[HISS] O interstitial in amorphous In-Zn-O (In:Zn = 2:1), at a site where it rests at charge 0 as a peroxide ion, with O bonded to Zn at 2.03 Å, In at 2.18 Å, Zn at 2.44 Å, and O bonded to Zn at 2.09 Å, In at 2.28 Å, In at 2.56 Å, Fermi level at the conduction band minimum, against ½O2 (remark: a learned potential made the glass; not checked against measurements, and a related check on crystals missed; a single hole may be bound too weakly; one site in one model): formation energy (charge -1) = 0.35 eV
[r2SCAN+rVV10//rev-vdW-DF2] Ir(cod)Cp adsorbed on Ir(111), cod: 1,5-cyclooctadiene (remark: the same calculation in rev-vdW-DF2 missed its lab check): formation energy (against Ir(cod)Cp(g)) = -1.56 eV, formation energy (against Ir(s), CH4(g) and H2(g)) = 14.49 eV
[HSE06 (relaxed in HSE06)] substitutional N on the O site in amorphous In-Ga-O (In:Ga = 1:2), O site, pre-defect bonds 1.84/1.88 Å to Ga and 2.17 Å to In, EF = EC, vs. ½N₂ and ½O₂ (remark: a learned potential made the glass; not checked against measurements, and a related check on crystals missed; one site in one model; includes a lasting rearrangement of the glass): formation energy (charge +1) = 5.47 eV
[rev-vdW-DF2] OH on Si-terminated tetragonal MoSi₂(112) with 7.3 preadsorbed O atoms per nm², surface cell area 1.24 nm² (remark: this method missed its lab check on clean surfaces; the surface itself rearranges; the layer rearranges into a lower form than its reference; the layer has a lower arrangement that the search missed; may include a further rebuilding of the surface): formation energy (against H2O(g) and H2(g)) = -1.61 eV, change in adsorption energy from the clean surface (positive if weaker) = -0.27 eV
[optB88-vdW//rev-vdW-DF2] adsorbed NH₂ on Si-terminated NbSi₂(101̄2) (remark: the same calculation in rev-vdW-DF2 missed its lab check): formation energy (against NH3(g) and H2(g)) = -1.29 eV
[HSE06 (relaxed in HSE06)] H_O in a-InGaZnO₄ (cooling rate 270 K/ps), mean over sites, EF = E_CBM, vs. ½O₂ and ½H₂ (remark: a learned potential made the glass; not checked against measurements; some of its traps are shallow in r2SCAN, and may ionise in a larger cell): formation energy (charge -1) = 4.25 eV
[rev-vdW-DF2] O-precovered Ru(0001) (11.8 O per nm²) with adsorbed CH, surface cell area 1.02 nm² (remark: this method missed its lab check on clean surfaces): formation energy (against CH4(g) and H2(g)) = 1.16 eV, change in adsorption energy from the clean surface (positive if weaker) = 0.73 eV
[hybrid DFT (HSE06)] interstitial hydrogen close to the interface of SiO₂ with the (001) face of silicon (model 3), 8.3 Å into the Si from interface 1, bonded to 2 Si at charge +1, bonded to 1 Si at charge -1, Fermi level at the VBM of Si, against H2 molecules (remark: one site in one model; not checked against measurements): formation energy (charge +1) = 0.88 eV, formation energy (charge 0) = 1.75 eV, formation energy (charge -1) = 2.40 eV
[r2SCAN+rVV10//rev-vdW-DF2] cyclo[C(CH₃)(SiH₂)CHCHCHCH] on Si-terminated PtSi(011) (axes b < a < c) (remark: the same calculation in rev-vdW-DF2 missed its lab check): formation energy (against CH4(g), SiH4(g) and H2(g)) = 4.75 eV
[RPBE//rev-vdW-DF2] adsorbed MoO(CH₃) on Mo(110) (remark: the same calculation in rev-vdW-DF2 missed its lab check): formation energy (against Mo(s), CH4(g), H2O(g) and H2(g)) = 0.28 eV
[rev-vdW-DF2] W(C2H4) adsorbed on W(110) (remark: this method missed its lab check): formation energy (against W(s), CH4(g) and H2(g)) = 1.88 eV
[DFT (r2SCAN)] interstitial H near the interface of pseudomorphic Al0.25Ga0.75N on GaN(0001), 2.7 Å into the GaN from interface 1, the Ga face, (0001), of GaN against Al0.25Ga0.75N, bonded to 1 Ga + 1 N at charge +1, bonded to 3 Ga at charge -1, Fermi level at the VBM of GaN, against H2 molecules (remark: one site in one model; not checked against measurements): formation energy (charge +1) = -0.07 eV, formation energy (charge 0) = 2.93 eV, formation energy (charge -1) = 4.42 eV